Task: estimate the r²SCAN result for Ag₉Li₃Te₂ (P-3).
Answer: ΔHf -0.35 eV per atom

Task: estimate the r²SCAN result for Al15V3W22O96 (P1).
Answer: ΔHf -2.57 eV per atom

Task: estimate the r²SCAN result for BiVO4 (Pbcn).
Answer: ΔHf -2.11 eV per atom

Task: estimate the r²SCAN+rVV10 result for NbTa₅Cs₆BrF₃₅ (P1).
Answer: ΔHf -3.47 eV per atom

Q: What does r²SCAN give for CrO(PO4) (P4/n)?
A: The ΔHf is -2.07 eV per atom.

Q: What does r²SCAN give for Ag₃Si₃AsH₃I₃ (P-1)?
A: The ΔHf is -0.13 eV per atom.

Q: What does r²SCAN+U give for La2CoGaO6 (R-3)?
A: The ΔHf is -2.80 eV per atom.

Q: What does HSE06+D3 give for ordered Ge₀.₀₆₂₅Si₀.₉₃₇₅C (P3m1)?
A: The ΔHf is -0.30 eV per atom.

Task: estimate the r²SCAN result for zinc selenide (ZnSe) (P-3m1).
Answer: ΔHf -0.66 eV per atom
Experimentally, ZnSe (stilleite, F-43m) has a formation enthalpy of -39.1 kcal/mol (298 K).

Task: estimate the r²SCAN result for Ni₃GeSi₅ (P3m1).
Answer: ΔHf -0.29 eV per atom

Q: What does r²SCAN give for CuGe₂N₃ (Cmc2₁)?
A: The ΔHf is -0.02 eV per atom.

Q: What does r²SCAN give for Au₁₄Pd₂Ta₃Ti₉C₈ (P-3m1)?
A: The ΔHf is -0.59 eV per atom.